First-principles data

According to RPBE, BaSrSb4O12 (#10) (remark: doubtful: it includes the strain energy of another functional's geometry) has a formation energy per atom of -1.74 eV atom⁻¹.

At the PBEsol level, TiWO5 (#107) shows an a-axis lattice constant of 5.134 angstrom, a lattice parameter c of 9.235 angstrom, a ρ_calc of 4.253 g cm⁻³ and an avg. NN distance r_NN of 1.849 angstrom.

At the PBE level, HfVO4 (P-4m2) (remark: doubtful) shows an avg. NN distance r_NN of 1.996 angstrom.

According to PBE+SOC, ZrSiTe (#129) has a theoretical band-gap energy of 0.00 eV.

According to LDA, TiTaCSi (#160) (at 3 gigapascals) has a near-Fermi-level density of states (DOS, window half-width ≈ 0.2 eV) of 0.581 states/eV per atom and a Fermi-surface average of v_F of 4.392 10⁵ m/s.

At the PBE level, WSi3C4 (#156) (+0.75% biaxial strain parallel to (0001)) shows a volume of 11.2 Å^3/atom.

At the optB88-vdW level, InScAsCl (#160) (at the lattice parameters of InGaAsCl) shows a theoretical direct band gap of 0.689 eV.

At the EAM (force field) level, Ni3Fe (#166) (+1% biaxial strain parallel to (11-20)) shows a strain-induced change in total energy of 2.910 meV per atom and a half-trace of the in-plane stress tensor (compression negative) of 4.268 GPa.

At the PBEsol level, VMnAg5 (Cm) (+1.12% shear strain between [010] and [001]) (remark: not the ground state) shows a near-Fermi-level density of states (DOS, window half-width ≈ 0.2 eV) of 0.786 states/eV per atom, a spin polarisation of the electronic states near the Fermi level of 48.61 %, a largest atomic spin magnetic moment of 3.921 μB, a strain-induced change in total energy of 0.465 meV per atom and a shearing stress of 0.829 GPa.

At the MACE-MPA-0 (machine-learned potential) level, Ti6MgAlC2 (#123) (remark: without LO-TO splitting) shows a top zone-centre optical mode of 547 cm⁻¹.

According to PET-OMat-S (machine-learned potential), Ta4VC5 (#166) has a softest optical mode frequency at q = 0 (negative if unstable) of 80.87 cm⁻¹.

At the PBE+D3(BJ) level, InGaAl8As10 (#8) (remark: doubtful: it includes the strain energy of another functional's geometry) shows a formation energy per atom of -0.37 eV atom⁻¹.

At the PBE level, HfSiC2 (#160) (remark: doubtful) shows an average electron effective mass of 0.64 m₀.

At the PBE+D3 level, InGaSe2 (#160) shows a bulk modulus of 30 GPa.

According to PBE, InGa3Sb4 (#160) has a formation energy per atom of -0.15 eV atom⁻¹.

According to PBE, GeSi13 (#160) (+1% biaxial strain parallel to (0001)) has a volume of 21.0 Å^3/atom.